First-principles data

When a freestanding Hf$_{0.5}$Zr$_{0.5}$O$_{2}$ membrane with (001) faces and 6 cation layers, derived from the polar oIII polymorph (Pca2_1) (polar axis c, Hf and Zr in alternate planes, 1×2 cell, with 2 × (OH⁻ added on the positive face and H⁺ added on the negative face), doped with 1 Ta for Hf and 1 N for O per 53 Å² cell, dopants in the outermost cation layer at the polarization's positive face) is calculated with one-shot HSE06 on r2SCAN+rVV10 orbitals and geometries (remark: the same calculation in r2SCAN+rVV10 missed its lab check; includes a lasting rearrangement of the host), the segregation energy from the film's middle (negative if favorable) is -1.388 eV per Ta.